DFT results

- Pr(HCO2)3 in R3m: r²SCAN (remark: signs depend on the cell's orientation) r22 -2.73 pm/V, r51 -1.91 pm/V, r33 1.14 pm/V, r13 -0.76 pm/V
- Pt2Te3 in R-3m, no. 166: r2SCAN+rVV10 upper limit of the phonon spectrum 180 cm-1, mean phonon frequency 126 cm-1, Debye temperature from the mean lattice vibrational frequency 241 K, largest phonon band gap 0 cm-1, E_ZPE 23.4 meV/atom, constant-volume specific heat capacity at 298 K 0.156 kJ/(kg K)